First-principles data

Task: estimate the ωB97M-V/SMD//B3LYP-D4 with no outer waters result for the aqueous conversion of [Pb(NO3)(OH)(H2O)2] (roughly square pyramidal, singlet, ligand bound by 2 O) to [Pb(NO3)(OH)(H2O)] (seesaw, singlet, ligand bound by 2 O) (balanced by liquid water; ligand, in any protonation state: nitrate) (remark: not checked against measurements).
Answer: standard Gibbs energy change at 25 °C -6.3 kJ/mol

Task: estimate the r2SCAN-D4/SMD//B3LYP-D4 with no outer waters result for the aqueous conversion of [Cu(P2O7)(H2O)4]²⁻ (octahedral, doublet, ligand bound by 2 phosphoryl O) to [Cu(P2O7)(H2O)3]²⁻ (square pyramidal, doublet, ligand bound by 2 phosphoryl O) (balanced by liquid water; ligand, in any protonation state: pyrophosphate) (remark: not checked against measurements).
Answer: standard Gibbs energy change at 25 °C 16.2 kJ/mol

Task: estimate the PBE0-D3(BJ)/SMD//B3LYP-D4 with no outer waters result for the aqueous conversion of [Fe(CH2N5)(H2O)5]⁺ (octahedral, quintet, ligand bound by 1 ring N) to [Fe(CH2N5)(H2O)4]⁺ (trigonal bipyramidal, quintet, ligand bound by 1 ring N) (balanced by liquid water; ligand, in any protonation state: 5-aminotetrazolate) (remark: not checked against measurements).
Answer: standard Gibbs energy change at 25 °C 7.0 kJ/mol

Q: What does r2SCAN-D4/SMD//B3LYP-D4 with no outer waters give for the aqueous conversion of [Zr(C2O4)(OH)3(H2O)]⁻ (distorted octahedral, singlet, ligand bound by 2 carboxyl O) to [Zr(C2O4)(OH)3(H2O)2]⁻ (pentagonal bipyramidal, singlet, ligand bound by 2 carboxyl O) (balanced by liquid water; ligand, in any protonation state: oxalate) (remark: not checked against measurements)?
A: The standard Gibbs energy change at 25 °C is 23.2 kJ/mol.